DFT results

crystal & space group & system & theory & formation energy [eV] \\
\hline
Au1 Cu1 In2 Sn4 & P3m1 & point defect $\mathrm{Sn_{Cu}}^{0}$, pure-element reservoirs, 32-atom supercell & r2SCAN & 0.67 \\